According to hybrid DFT (HSE06), a molybdenum-for-tungsten substitution (Mo_W) (next to 12 V and 2 W) in V-W compound V13W3 (No. 38) (1 in 6) (remark: doubtful: it includes the strain energy of another functional's geometry) has a substitution energy of -0.17 eV.
According to DFT (PBEsol), a silicon-for-arsenic substitution (Si_As) (site 1 of 2) in Sc6P2As3Sb (No. 2) (1 in 9) has a substitution energy of 1.92 eV.
According to DFT (r2SCAN), a nickel-for-zirconium substitution (Ni_Zr) in zirconium oxide Zr3O (No. 182) (1 in 18) has a substitution energy of 1.49 eV.
At the MACE-MPA-0 (machine-learned potential) level, a tellurium-for-selenium substitution (Te_Se) (site 2 of 3) in Ba2GeSe4 (No. 11) (1 in 16) shows a substitution energy of 0.48 eV.
At the r2SCAN-L level, a lead-for-arsenic substitution (Pb_As) in palladium arsenide Pd3As (No. 1) (1 in 8) (remark: doubtful: it includes the strain energy of another functional's geometry) shows a substitution energy of 0.81 eV.
According to hybrid DFT (HSE06), W substituting for Ti in TiNbSi (P31m) (1 in 9) has a substitution energy of 1.39 eV.
At the r2SCAN+rVV10 level, an indium-for-zinc substitution (In_Zn) in copper zinc gallium telluride Cu2ZnGaTe4 (No. 121) (1 in 4) shows a substitution energy of -0.20 eV.
At the DFT (PBEsol) level, a platinum-for-cobalt substitution (Pt_Co) (6-fold site) in Y-Co-Al compound YCo4Al (No. 187) (1 in 24) shows a substitution energy of -0.72 eV.